First-principles data

| crystal | space group | method | remark | formation energy [eV/atom] |
|---|---|---|---|---|
| intermetallic Nb11Mo | Immm, No. 71 | DFT-HSE06 | - | -0.02 |
| rhenium cobalt silicide (ReCoSi) | P-62m, No. 189 | DFT-PBEsol | - | -0.39 |
| Sb2AsTe | C2/m | DFT (LDA) | doubtful: it includes the strain energy of another functional's geometry | 0.04 |
| molybdenum hafnium selenide (Mo2HfSe6) | C2/m, No. 12 | rev-vdW-DF2 | - | -0.77 |
| LaMnPdSb2 | P4/nmm | DFT-PBEsol | - | -0.61 |
| Os4Au5 | I4/mmm | AM05 | doubtful: it includes the strain energy of another functional's geometry | 0.49 |
| ruthenium gold fluoride (RuAuF6) | R-3m, No. 166 | SevenNet-0 (machine-learned potential) | - | -1.27 |
| intermetallic TaCuAl | Imma, No. 74 | DFT-HSE06 | - | -0.29 |
| cobalt nickel hafnium silicide (CoNiHf3Si4) | Cm, No. 8 | DFT-HSE06 | - | -0.74 |
| lithium strontium ruthenium oxide (LiSr2RuO6) | I4/m, No. 87 | SevenNet-0 (machine-learned potential) | - | -1.91 |
| CsRbAgBi | Amm2 | DFT-HSE06 | - | -0.38 |
| Ca4Zn2N2BiSb | P4/mmm, No. 123 | DFT-r2SCAN | - | -0.85 |
| Rh7Au | Fm-3m | r2SCAN+D3(BJ)-ATM+SOC | - | 0.10 |
| intermetallic Ba2Zn7Cd | P-4m2, No. 115 | DFT-PBEsol | - | -0.16 |
| hafnium zirconium niobium oxide (HfZrNb2O8) | Cm, No. 8 | DFT-PBEsol | - | -3.08 |
| intermetallic Sr2PtAuZn12 | I4/mmm, No. 139 | DFT-PBEsol | - | -0.20 |
| titanium tungsten oxide (TiWO5) | C2/c, No. 15 | DFT (LDA) | doubtful: it includes the strain energy of another functional's geometry | -2.83 |
| Ge2Si9C5 | R3m | DFT-PBEsol | - | 0.59 |
| CaAg2SnS4 | I222 | AM05 | - | -0.66 |
| ScBr2I | P63/mmc, No. 194 | PET-OMat-S (machine-learned potential) | - | -1.27 |
| intermetallic Mn2Ag5Ga | Pbam, No. 55 | r2SCAN+rVV10 | not the ground state | 0.03 |
| wurtsalt ZnZrN2 | P3m1 | vdW-DF3-opt1 | - | -1.12 |
| CsPuCO5 | P63/mmc | MACE-MPA-0 (machine-learned potential) | - | -2.47 |
| CCl2OS | P21/c, No. 14 | rVV10 | - | -0.57 |